First-principles data

## Mo (Im3̄m, #229), free-standing (110) slab, 4.91 nm thick,, 22-layer slab at 300 K, current in the [001] direction
PBEsol on rescaled r²SCAN geometries results
remark: not checked against measurements
width-normalized ballistic conductance: 81.3 G₀/nm
ballistic conductance per unit cross-sectional area: 1.29 ×10¹⁵ S/m²
ballistic conductance per area normalized to the bulk value: 0.986
CRTA conductivity divided by the bulk value at identical τ: 0.908

## dissociation of adsorbed Ir(cyclo[CCHCHCHCH])(C₂H₄)₂ into Ir(C₂H₄)₂* and cyclo[CCHCHCHCH]* on Ir(211)
harmonic transition-state theory on r²SCAN+rVV10//rev-vdW-DF2 results
remark: the same calculation in rev-vdW-DF2 missed its lab check on barriers; an adsorbate's ring lies on the surface, and has nearly left its metal; the barrier may be too low, as DFT didn't follow the whole path
log10 of the rate constant of the forward reaction in s⁻¹ at 200 °C: 5.4
log10 of the rate constant of the forward reaction in s⁻¹ at 300 °C: 6.6
log10 of the rate constant of the forward reaction in s⁻¹ at 400 °C: 7.5